Calculated properties

Calculations on CdSTe4Zn4 [Imm2] with SG4 yield an electron effective mass of 0.09 m_e.

With r2SCAN+D3(BJ)-ATM, we obtain for As3Li4PZn4 [Cm] an electron effective mass of 0.19 m_e.

Calculations on Li2MgSSe3Sn [P1] with DFT-PBEsol yield an electron effective mass of 0.30 m_e.

Calculations on Cl4Cu2Zn [P-42m] with OFR2 yield an electron effective mass of 0.34 m_e.

Calculations on CaNb2O6 [C2/m] with DFT-PBEsol yield an electron effective mass of 1.17 m_e.

With DFT (LDA), we obtain for sodium aluminate [P6_3/mmc] an electron effective mass of 0.35 m_e.

With MS0, we obtain for Na2MgZrS4 [P2/m] an electron effective mass of 0.61 m_e.

Calculations on Cl2CuLi4N [Immm] with HISS yield an electron effective mass of 0.51 m_e.

Calculations on B2MgS6Sr2 [C2/m] with TASK yield an electron effective mass of 0.87 m_e.

With TASK, we obtain for Zn2Ga2O5 [R3m] an electron effective mass of 0.28 m_e.

With DFT-PBEsol, we obtain for ClF2K3 [P-3m1] an electron effective mass of 0.51 m_e.

With DFT-PBEsol, we obtain for Cs4CuO2RbTe [P4/mmm] an electron effective mass of 0.44 m_e.

With r2SCAN+D3(BJ)-ATM, we obtain for Cd2Mg2S2Te3Zn [Cm] an electron effective mass of 0.17 m_e.

Calculations on CdK2P2Rb2 [R-3m] with DFT-r2SCAN yield an electron effective mass of 0.28 m_e.

Calculations on AuCsKP [Ama2] with DFT (LDA) (remark: doubtful) yield an electron effective mass of 0.62 m_e.

With DFT-r2SCAN, we obtain for Hg3S3TeZn [Pmn2_1] (remark: doubtful: the gap is so narrow that the bands may be inverted) an electron effective mass of 0.04 m_e.

With DFT-PBEsol, we obtain for Li3Lu2Pt3ScSn3 [Imm2] (remark: doubtful) an electron effective mass of 1.28 m_e.

With DFT (LDA), we obtain for H6LaRh [R-3m] an electron effective mass of 0.51 m_e.

Calculations on Zn4SSeTe2 [P3m1] with DFT-r2SCAN yield an electron effective mass of 0.15 m_e.

With DFT-PBEsol, we obtain for Pb3Se5TeZn3 [P3m1] an electron effective mass of 0.74 m_e.

With DFT-PBEsol, we obtain for GaOPZn [Pca2_1] an electron effective mass of 0.14 m_e.

With DFT-PBEsol, we obtain for AsPSc2Se6Te2 [P1] an electron effective mass of 0.42 m_e.

Calculations on BiO4Sc [Cmmm] with DFT (LDA) (remark: doubtful: the gap is so narrow that the bands may be inverted) yield an electron effective mass of 0.21 m_e.

Calculations on MnS2Sc2Se2 [P1] with DFT-r2SCAN yield an electron effective mass of 2.30 m_e.

Calculations on Cd4SeTe4Zn [I-4m2] with DFT-PBEsol yield an electron effective mass of 0.06 m_e.

With DFT-PBEsol, we obtain for Se5SnZn4 [Imm2] an electron effective mass of 0.69 m_e.

Calculations on Be3S3SeZn [R3m] with DFT-r2SCAN yield an electron effective mass of 0.38 m_e.

With DFT-PBEsol, we obtain for Al3GaS4Te2 [Cm] an electron effective mass of 0.34 m_e.

Calculations on Ba2Br3ClH2 [Pm] with N12 (remark: doubtful) yield an electron effective mass of 0.60 m_e.

Calculations on CsRbAgSb [Ama2] with TASK yield an electron effective mass of 0.65 m_e.

Calculations on lithium metathiogermanate [Cc] with DFT-HSE06 (remark: doubtful) yield an electron effective mass of 1.13 m_e.

Calculations on Cs2PdS2 [Immm] with DFT-r2SCAN (remark: doubtful) yield an electron effective mass of 1.43 m_e.